Computed values

Within PBE0-D3(BJ)/SMD//B3LYP-D4, the aqueous Ge(OH)3-Cl + HF reaction (Ge-Cl cleavage) (3 additional explicit water molecules, 1 M etchant, associative mechanism) (remark: this method missed its lab check; in ωB97M-V/SMD it lies below a neighboring minimum, so is no barrier from that side) is found to have a Gibbs energy of the third transition state relative to the separated reactants (Ge-Cl breaks and H transfer, 25 °C) of 17.2 kJ/mol.
the aqueous cleavage of the Si-Ge bond of Si(SiH3)2(OH)-GeH3 (a cluster model of SiGe) by HF (3 further explicit waters, etchant at 1 mol/L, associative path) was studied in r2SCAN-D4/SMD//B3LYP-D4 (remark: this method missed its lab check; in ωB97M-V/SMD it lies below a neighboring minimum, so is no barrier from that side), where its Gibbs energy of the third transition state relative to the separated reactants (2 H transfers, 25 °C) equals 46.9 kJ/mol.
the aqueous cleavage of the Si-O bond of SiF3-OSi(CH3)3 (a cluster model of a silylated oxide or low-k film) by H3PO4 (3 additional explicit water molecules, 1 M etchant, associative mechanism) was studied in ωB97M-V/SMD//B3LYP-D4 (remark: this method missed its lab check; in ωB97M-V/SMD it lies below a neighboring minimum, so is no barrier from that side), where its Gibbs energy of the third transition state relative to the separated reactants (H transfer, 25 °C) equals 24.4 kJ/mol.
the aqueous cleavage of the Ge-O bond of Ge(OH)3-OSiH3 (a cluster model of SiGe's oxide) by H3PO4 (3 further explicit waters, etchant at 1 mol/L, associative path) was studied in PBE0-D3(BJ)/SMD//B3LYP-D4 (remark: this method missed its lab check; in ωB97M-V/SMD it lies below a neighboring minimum, so is no barrier from that side), where its Gibbs energy of the third transition state relative to the separated reactants (Ge-O breaks, 25 °C) equals 34.8 kJ/mol.
Within ωB97M-V/SMD//B3LYP-D4, the aqueous cleavage of the Si-O bond of SiH2(OSiH3)-OSiH3 (a cluster model of hydrogen silsesquioxane) by H3PO4 (3 further explicit waters, etchant at 1 mol/L, associative path) (remark: this method missed its lab check; in ωB97M-V/SMD it lies below a neighboring minimum, so is no barrier from that side) is found to have a Gibbs energy of the third transition state relative to the separated reactants (Si-O breaks, 25 °C) of 53.5 kJ/mol.
the wet-etch step in which aqueous HF2⁻ breaks the Si-O bond of the SiO2 cluster model SiF3-OSi(OSiH3)3 (3 additional explicit water molecules, 1 M etchant, associative mechanism) was studied in LC-ωPBE-D3(BJ)/SMD//B3LYP-D4 (remark: this method missed its lab check; in ωB97M-V/SMD it lies below a neighboring minimum, so is no barrier from that side), where its Gibbs energy of the third transition state relative to the separated reactants (H transfer, 25 °C) equals -39.5 kJ/mol.
the aqueous cleavage of the Si-Si bond of SiH(GeH3)2-SiH3 (a cluster model of SiGe) by OH⁻ (3 further explicit waters, etchant at 1 mol/L, associative path) was studied in PBE0-D3(BJ)/SMD//B3LYP-D4 (remark: this method missed its lab check; in ωB97M-V/SMD it lies below a neighboring minimum, so is no barrier from that side), where its Gibbs energy of the third transition state relative to the separated reactants (H transfer, 25 °C) equals 48.4 kJ/mol.
the Si-N bond-breaking reaction in wet etching of silicon nitride (modeled as a Si(NHSiH3)2(OH)-NHSiH3 cluster) by aqueous OH⁻ with N(CH3)4⁺ (microsolvated by 3 additional H2O, c(preassociated etchant) = 1 mol/L, associative path) was studied in PBE0-D3(BJ)/SMD//B3LYP-D4 (remark: this method missed its lab check; in ωB97M-V/SMD it lies below a neighboring minimum, so is no barrier from that side), where its Gibbs energy of the third transition state relative to the separated reactants (Si-N breaks, 25 °C) equals 44.7 kJ/mol.
HF-mediated Si–N bond breaking with H3O⁺ participation in the Si(NHSiH3)(NH2)2-NHSiH3 cluster model of SiN_x in aqueous media (microsolvated by 3 additional H2O, c(preassociated etchant) = 1 mol/L, associative path) was studied in PBE0-D3(BJ)/SMD//B3LYP-D4 (remark: this method missed its lab check; in ωB97M-V/SMD it lies below a neighboring minimum, so is no barrier from that side), where its Gibbs energy of the third transition state relative to the separated reactants (H transfer, 25 °C) equals -61.9 kJ/mol.
the aqueous cleavage of the Si-N bond of Si(NH2)2F-NH2 (a cluster model of silicon nitride) by OH⁻ (3 further explicit waters, etchant at 1 mol/L, associative path) was studied in PBE0-D3(BJ)/SMD//B3LYP-D4 (remark: this method missed its lab check; in ωB97M-V/SMD it lies below a neighboring minimum, so is no barrier from that side), where its Gibbs energy of the third transition state relative to the separated reactants (H transfer, 25 °C) equals -6.5 kJ/mol and its Gibbs energy of the fourth transition state relative to the separated reactants (Si-N breaks, 25 °C) equals -4.2 kJ/mol.
the cleavage of the Ga–As bond by H3PO4 in water for the Ga(OH)2(H2O)-AsH2 cluster model of GaAs (no further explicit waters, etchant at 1 mol/L, a path on which the metal first binds the new group) was studied in ωB97M-V/SMD//B3LYP-D4 (remark: this method missed its lab check; no saddle was found, so a constrained structure stands in for it; includes the metal's uptake of water; the metal may hold too few waters), where its Gibbs energy of the third transition state relative to the separated reactants (Ga-As breaks, 25 °C) equals -8.5 kJ/mol.
Within ωB97M-V/C-PCM//B3LYP-D4, the reaction in which Cl2 in water oxidizes the gallium–phosphorus bond of the GaP model cluster Ga(OH)2(H2O)-PH2 (1 M etchant, +3 explicit H2O, multi-step oxidation) (remark: this method missed its lab check; in ωB97M-V/SMD it lies below a neighboring minimum, so is no barrier from that side; the vibrations don't confirm a saddle; includes the metal's uptake of water; the metal may hold too few waters) is found to have a Gibbs energy of the third transition state relative to the separated reactants (Ga-Cl forms and P-Cl breaks, 25 °C) of -226.6 kJ/mol.
the aqueous cleavage of the B-N bond of B(OH)2-NHBH2 (a cluster model of boron nitride) by acid hydrolysis with H3O⁺ (3 additional explicit water molecules, 1 M etchant, associative mechanism) was studied in ωB97M-V/C-PCM//B3LYP-D4 (remark: this method missed its lab check; in ωB97M-V/SMD it lies below a neighboring minimum, so is no barrier from that side; probably too high, as the hydronium must stay beside the bond), where its Gibbs energy of the third transition state relative to the separated reactants (B-N breaks and H transfer, 25 °C) equals 77.0 kJ/mol.
Within ωB97M-V/C-PCM//B3LYP-D4, Si–N bond cleavage by aqueous HF2⁻ in the silicon nitride cluster model Si(NHSiH3)2(NH2)-NHSiH3 (3 additional explicit water molecules, 1 M etchant, associative mechanism) (remark: this method missed its lab check; in ωB97M-V/SMD it lies below a neighboring minimum, so is no barrier from that side) is found to have a Gibbs energy of the third transition state relative to the separated reactants (H transfer, 25 °C) of 53.9 kJ/mol.
Within LC-ωPBE-D3(BJ)/SMD//B3LYP-D4, Si–N bond scission by aqueous HF/HCl in the SiN_x model cluster Si(NH2)2(OH)-NHSiH3 (microsolvated by 3 additional H2O, c(preassociated etchant) = 1 mol/L, associative path) (remark: this method missed its lab check; in ωB97M-V/SMD it lies below a neighboring minimum, so is no barrier from that side) is found to have a Gibbs energy of the third transition state relative to the separated reactants (H transfer, 25 °C) of -80.0 kJ/mol.
Within PBE0-D3(BJ)/SMD//B3LYP-D4, the aqueous cleavage of the Si-N bond of Si(NH2)3-NHSiH3 (a cluster model of silicon nitride) by OH⁻ with N(CH3)4⁺ (3 further explicit waters, etchant at 1 mol/L, its parts already together, associative path) (remark: this method missed its lab check; in ωB97M-V/SMD it lies below a neighboring minimum, so is no barrier from that side) is found to have a Gibbs energy of the third transition state relative to the separated reactants (H transfer, 25 °C) of 59.8 kJ/mol and a Gibbs energy of the fourth transition state relative to the separated reactants (H transfer, 25 °C) of 56.9 kJ/mol.